Q: What does ωB97X-D3(BJ) give for the transition state of the gas-phase protolysis Cu(dmap)2 + N2H4 → Cu(NH2NH)(dmap) + Hdmap (doublet path; Hdmap: 1-dimethylamino-2-propanol, dmap: 1-dimethylamino-2-propoxide)?
A: The magnitude of the imaginary vibrational frequency is 967 cm^-1, the Hirshfeld charge of the first reactant fragment is 0.06 e and the Nα − Nβ on the first reactant fragment is 0.96.

Q: What does PBEsol on HSE06 geometries give for interstitial H (charge +1; 6.9 Å into the amorphous InGaZn4O7 from the interface; nearest its centre are H at 0.0 Å, O at 1.0 Å and O at 2.1 Å) in a stack of amorphous Al2O3 on amorphous InGaZn4O7 (remark: atoms' shifts narrowly missed their lab check; one small model of the interface; atoms move off their sites)?
A: The defect-induced initial-state ΔEB(Zn 2p) for one atom at a distance of 2.9 Å from the defect center is 0.82 eV, the defect-induced initial-state ΔEB(Zn 2p) for one atom at a distance of 3.1 Å from the defect center is 0.12 eV, the defect-induced initial-state ΔEB(In 3d) for one atom at a distance of 3.3 Å from the defect center is 0.18 eV and the defect-induced initial-state ΔEB(Zn 2p) for one atom at a distance of 3.4 Å from the defect center is 0.22 eV.

Task: estimate the r2SCAN on r2SCAN+rVV10 geometries result for a surface O atom (bonded to 3 Al, and to Hf of the adsorbate; 1.8 Å below the adsorbate-free surface's top heavy atom) beside intact adsorbed Hf(OEt)4 on OH-terminated amorphous Al2O3 (7.2 OH nm⁻²) (at a coverage of 0.45/nm²) (remark: one small patch, and a learned potential made the glass; the surface is metastable, as it has a lower form; a bond of the surface opens).
Answer: Bader charge on O in the ground state -1.62 e and final-state partial charge on O from Bader analysis, including the charge of the core hole -0.94 e

Q: What does optB86b-vdW on r2SCAN geometries give for ruthenium on the silicon site in NiSi2 (Fm-3m) (chemical-potential range limited by precipitation of the pure elements or by vacancies forming spontaneously, without other compounds as competing phases) (remark: not checked against measurements)?
A: The dissolution energy of Ru from bulk Ru (Ni-rich) is -0.42 eV and the dissolution energy of Ru from bulk Ru (Si-rich) is 0.07 eV.

Task: estimate the DFT-r2SCAN result for the RuAl(110) (CsCl-type) / TaN(111) (rock-salt, 7 atomic layers, N-terminated) / RuAl(110) (CsCl-type) stack (stack listed bottom to top, 8:12:8 surface unit cells, maximum strain 3%, twist between close-packed rows of successive crystals 7° then 7°) (remark: an idealized interface; a layer is distorted or partly rebuilt).
Answer: interlayer distance between the lower RuAl and TaN 2.86 angstrom, nearest-neighbor Al-N distance (shortest) across the lower TaN/RuAl interface 3.08 angstrom and nearest-neighbor Ru-N distance (shortest) across the lower TaN/RuAl interface 3.30 angstrom

Q: What does DFT-PBEsol give for rutile TiO2 codoped with 2 Al_Ti and 1 Mo_Ti per 8 f.u. (most stable configuration found, fully relaxed cell, C2 symmetry, parent rutile axes a ≤ b, monodomain response at 0 K and fixed strain) (remark: the same calculation in r2SCAN+rVV10 missed its lab check; functionals give different space groups; the cell is polar, so this may be a frozen ferroelectric's response; undoped rutile TiO2 comes out much too soft)?
A: The isotropic average of the static dielectric tensor is 106, the static dielectric constant ε0 in the a direction is 125, the static permittivity εb is 125 and the static dielectric constant along c is 68.4.

Q: What does DFT-r2SCAN give for a pair made of hafnium on the aluminum site and oxygen on the nitrogen site in wurtzite AlN (P63mc) (in the q = -2 charge state) (remark: such values missed their lab check, which had only other elements)?
A: The initial-state Al 2p ΔBE referenced to the defect-free host (1 atom, distance to defect center 2.0 Å, algebraic minimum over 2 nonequivalent sites at that distance) is -1.07 eV, the initial-state Al 2p core-level shift (CLS, binding-energy scale) from pristine bulk for one atom in the shell 2.0 Å from the defect center, higher in value of the shell's 2 site classes is -0.94 eV, the initial-state Al 2p core-level binding energy shift relative to the pristine crystal for an atom 2.5 Å from the defect center is -1.27 eV, the initial-state Al 2p core-level binding energy shift relative to the pristine crystal for an atom 2.9 Å from the defect center is -0.76 eV, the initial-state Al 2p core-level binding energy shift relative to the pristine crystal, averaged over 2 atoms at 3.1 Å from the defect center (lower value of 2 inequivalent site types at that distance) is -0.93 eV and the initial-state Al 2p core-level shift (CLS, binding-energy scale) from pristine bulk for one atom in the shell 3.1 Å from the defect center, higher in value of the shell's 2 site classes is -0.70 eV.

Task: estimate the RPBE//rev-vdW-DF2 result for the reaction ZrCpCl2* → ZrCl2* + (Cp)* on Al-terminated D023-ZrAl3(110) (remark: this method puts whole depositions too far uphill).
Answer: ΔEr (each adsorbed species calculated separately) 0.63 eV